Calculated properties

| Compound | Symmetry | Case | Functional | Remark | Highest-frequency Γ mode without LO–TO splitting [cm^-1] |
|---|---|---|---|---|---|
| CuRuZr4 | Cmmm, orthorhombic | (100) plane strained biaxially by +1% | DFT (PBEsol) | without LO-TO splitting | 221 |
| GaIn2Hf | I-4m2, tetragonal | - | DFT (PBEsol) | without LO-TO splitting | 175 |